Simulation summary

MgSc4C2S(11-20) surface (P-6m2), t_film = 8.4 Å
functional: r²SCAN+D3(BJ)
work function Φ: 3.20 eV

MgIrGe (P-62m), (10-10) surface, 22.8 Å film
functional: MS0
work function Φ: 4.18 eV

TaRhCoZn (F-43m), (110) surface, 4.2 Å film
functional: optPBE-vdW
work function Φ: 4.73 eV

Au4Ag5(100) surface (I4/mmm), t_film = 8.6 Å
functional: mBEEF
remark: doubtful
work function Φ: 4.42 eV

HfAu5(100) surface (C2/m), t_film = 4.4 Å
functional: HSE12s
work function Φ: 4.69 eV

Rh5Pt3 (P4/mmm), (110) surface, 5.7 Å film
functional: DFT-r2SCAN
work function Φ: 5.26 eV

TiMn2Ga3, (100) thin film, thickness ≈ 8 Å, indexed as {110} in the underlying tetragonal cell
functional: SOGGA
remark: doubtful
work function Φ: 4.32 eV

LaIr2GeSi(100) surface (I4mm), t_film = 8.3 Å
functional: r²SCAN+SOC
work function Φ: 4.04 eV